First-principles data

methyl-functionalized amorphous SiO$_{2}$ (model of SiOCH) with 2.8 Si-CH$_{3}$/nm² and 1.4 OH/nm², reaction OH* + BuPO3H2 → O2P(OH)Bu* + H2O (BuPO3H2 = butylphosphonic acid), 1.45 nm² supercell, gas pressure 10 Pa; transition-state theory on HSE06-D3(BJ)//r2SCAN+rVV10 (remark: r2SCAN+rVV10 missed its lab check on sticking probabilities; one patch of a glass that a learned potential made; the slab may have a lower form); Arrhenius activation energy E$_{a}$ with the adsorbed state as initial state, T = 250 °C 0.86 eV; log10(k/s⁻¹) from the adsorbed state at 250 °C 3.5; decadic logarithm of the reverse reaction rate constant, k in s⁻¹, at 250 °C 7.4; log10 of the reaction probability per surface collision at 250 °C -3.9